First-principles data

formula & system & theory & remark & change in initial-state O 1s binding energy caused by the defect at one atom 2.6 Å from its centre [eV] & change in initial-state O 1s binding energy caused by the defect at one atom 2.7 Å from its centre [eV] & change in initial-state O 1s binding energy caused by the defect at one atom 2.8 Å from its centre [eV] & defect-induced O 1s XPS binding energy shift in the initial-state approximation, averaged over 2 atoms located 2.9 Å from the center of the defect [eV] & change in initial-state O 1s binding energy caused by the defect at one atom 3.0 Å from its centre [eV] & change in initial-state O 1s binding energy caused by the defect at one atom 3.4 Å from its centre [eV] \\
\hline
monoclinic HfO2(001) on amorphous SiO2 & O vacancy (charge +2; 5.9 Å into the monoclinic HfO2 from the interface; nearest its centre are O at 2.1 Å, Hf at 2.3 Å and Hf at 2.3 Å) in a stack & PBEsol on HSE06 geometries & atoms' shifts narrowly missed their lab check; one small model of the interface & 0.44 & 0.51 & 0.48 & 0.42 & 0.41 & 0.33 \\